DFT results

According to DD-PBE0, CHN in I4mm (at 2 GPa) has a calculated direct gap Eg,dir of 10.48 eV and a median of the optical transition energies of 13.84 eV. At the MACE-MPA-0 (machine-learned potential) level, SrZnS2O8 in P-3 shows an E_f of -1.96 eV/atom. According to LAK, Ca2RhO4 in I4/mmm has an E_f of -2.24 eV/atom. According to PET-OMat-S (machine-learned potential), NiGe2 in Fm-3m has an E_f of -0.17 eV/atom. According to rVV10, CH6F6N3As in R-3m (at 4.5 GPa) has a lowest q = 0 optical phonon frequency ν_opt (minus sign if imaginary) of 84.90 cm⁻¹. According to GGA-PBEsol, In2Ga2P3Sb in Cm (constrained to the In2Ga2As3Sb lattice) has a calculated energy band gap of 0.00 eV. According to GGA-PBEsol, Na2CdSiSe4 in I-42m has a lowest q = 0 optical phonon frequency ν_opt (minus sign if imaginary) of 39.96 cm⁻¹, an average electronic part of the relative permittivity of 5.169 and a long-wavelength refractive index n∞ averaged over polarisation directions of 2.274. At the PET-MAD-S 1.6+D3(BJ) (machine-learned potential) level, Ga3Al3Sb2PAs3 in Cm (uniaxially strained by -3% along [100]) shows a mean atomic volume of 23.6 Å³/atom. At the r²SCAN level, AgAuSn in F-43m (remark: doubtful: two programs disagree under PBEsol) shows a RI at 193 nm of 0.939. At the M11-L level, Ge2Si5C in P3m1 (at 12 GPa) shows an average DOS within approximately ±0.2 eV of the Fermi level of 0.086 states/eV per atom. At the PBEsol+SOC level, UPdZn4 in F-43m shows a net magnetization of 0.41 μ_B/atom. According to GGA-PBEsol, MnFeCo4Ga2 in R3m (+2.4% (11-20) biaxial strain) has a lattice strain perpendicular to the (11-20) planes of -1.645 %. According to HSE, LiZrRhPb in F-43m has a νH of 0.293, a polycrystalline longitudinal elastic wave velocity vl of 4.632 km/s, a S-wave velocity of the polycrystalline material of 2.507 km/s and a ΘD (elastic) of 323.3 K. At the HSE03 level, CuAl2S3I in Cm (uniaxially strained by +1.5% along [100]) shows a calculated energy band gap of 2.60 eV. According to r²SCAN, Cs2MnFeC6N6 in Fm-3m has a G_VRH of 14.09 GPa, a Hill Young's modulus EH of 38.92 GPa, a c11 of 108.1 GPa, a c12 of 28.17 GPa, a c44 of 5.75 GPa and a maximum spin magnetic moment on a single atom of 4.385 μB. According to GFN1-xTB (tight binding), InAl4As4Sb in I-4m2 (at 2 GPa) has a mean atomic volume of 22.5 Å³/atom.